Calculated properties

amorphous Si23.5Ca7.4Y5.9O63.2 was studied in DFT-r2SCAN (remark: a learned potential made the glass), where its εs equals 8.17.
Within r2SCAN with HSE06's shift, amorphous Al70Si14Hf9La7 oxynitride with 16% N (remark: a learned potential made the glass) is found to have a n (λ = 633 nm) of 1.806.
Within DFT-r2SCAN, amorphous Zr0.83W0.17O2.17 (remark: a learned potential made the glass) is found to have an εs of 20.7.
Within r2SCAN with HSE06's shift, amorphous Ge0.48Se0.32S0.2 (remark: a learned potential made the glass) is found to have a n (λ = 1550 nm) of 3.312.
Within r2SCAN with HSE06's shift, amorphous Ge34Sb12Se54 (remark: a learned potential made the glass; this method failed a lab check: Tauc gap, between like materials) is found to have a calculated Tauc gap of 1.16 eV.
amorphous Se0.39Ge0.32As0.29 was studied in r2SCAN with HSE06's shift (remark: a learned potential made the glass; this method failed a lab check: Tauc gap, between like materials), where its calculated Tauc gap equals 1.05 eV.
amorphous Si0.68B0.21Sr0.11O1.78 was studied in r2SCAN with HSE06's shift (remark: a learned potential made the glass), where its calculated Tauc gap equals 7.18 eV and its n (λ = 633 nm) equals 1.522.
amorphous silicon barium oxynitride (Ba/(Si+Ba) = 0.15, N/(N+O) = 0.52) was studied in DFT-r2SCAN (remark: a learned potential made the glass), where its εs equals 7.79.
amorphous Te0.67Si0.2In0.13 was studied in r2SCAN+rVV10 (remark: a learned potential made the glass), where its dens. equals 4.921 g/cm^3, its elastic modulus equals 19.2 GPa, its mean coordination equals 2.84, its average nearest-neighbor bond length equals 2.675 Å and its formation energy per atom equals -0.0812 eV atom⁻¹.
Within DFT-HSE06, amorphous Si64La36 oxynitride with 21% N (remark: a learned potential made the glass) is found to have a calculated gap with tail states of 4.53 eV.
Within r2SCAN with HSE06's shift, amorphous InZnOx (In:Zn = 69:31) (remark: a learned potential made the glass) is found to have a n (λ = 633 nm) of 2.160.
amorphous Ta0.54Zr0.26Ti0.2O2.27 was studied in r2SCAN with HSE06's shift (remark: a learned potential made the glass), where its calculated Tauc gap equals 4.47 eV and its n (λ = 633 nm) equals 2.173.
Within r2SCAN+rVV10, amorphous silicon magnesium oxynitride (Mg/(Si+Mg) = 0.44, N/(N+O) = 0.43) (remark: a learned potential made the glass) is found to have a dens. of 2.882 g/cm^3, an elastic modulus of 147 GPa, a mean cationic coordination number ⟨CN⟩ of 4.31, an average nearest-neighbor bond length of 1.875 Å and a formation energy per atom of -2.17 eV atom⁻¹.
amorphous Ti23Ta22Te55 oxide was studied in r2SCAN+rVV10 (remark: a learned potential made the glass), where its dens. equals 5.648 g/cm^3, its elastic modulus equals 62.3 GPa, its mean cationic coordination number ⟨CN⟩ equals 4.74, its average nearest-neighbor bond length equals 1.947 Å and its formation energy per atom equals -2.06 eV atom⁻¹.
Within r2SCAN+rVV10, amorphous In40Zn39Sn21 oxide (remark: a learned potential made the glass) is found to have a dens. of 6.447 g/cm^3, an elastic modulus of 107 GPa, a mean cationic coordination number ⟨CN⟩ of 5.20, an average nearest-neighbor bond length of 2.087 Å and a formation energy per atom of -1.70 eV atom⁻¹.
Within DFT-r2SCAN, amorphous Te0.63Ge0.27Se0.1 (remark: a learned potential made the glass) is found to have an εs of 21.4.
Within r2SCAN with HSE06's shift, amorphous Zn18.1Ge11.4Sn9.8O60.6 (remark: a learned potential made the glass) is found to have a n (λ = 633 nm) of 1.958.
Within DFT-r2SCAN, amorphous InGaSnOx (In:Ga:Sn = 63:20:17) (remark: a learned potential made the glass) is found to have an εs of 15.4.
Within DFT-r2SCAN, amorphous Si41C24H18N17 at 2.388 g/cm³ (remark: a learned potential made the glass) is found to have an εs of 8.32.
Within r2SCAN with HSE06's shift, amorphous Ti0.91Al0.09O1.96 (remark: a learned potential made the glass) is found to have a calculated Tauc gap of 3.97 eV and a n (λ = 633 nm) of 2.413.
Within DFT-r2SCAN, amorphous Si0.6Al0.4O1.8 (remark: a learned potential made the glass) is found to have a formation energy per atom of -2.957 eV atom⁻¹.
amorphous Se0.85Si0.15 was studied in r2SCAN+D3 (remark: a learned potential made the glass), where its calculated bandgap energy with band tails omitted equals 1.83 eV.
amorphous Ge40Sb14Si6Te30.8Se9.2 was studied in r2SCAN+D3 (remark: a learned potential made the glass), where its calculated bandgap energy with band tails omitted equals 1.03 eV.
Within DFT-r2SCAN, amorphous Zn50Sn29Ga21 oxide (remark: a learned potential made the glass) is found to have an εs of 13.1.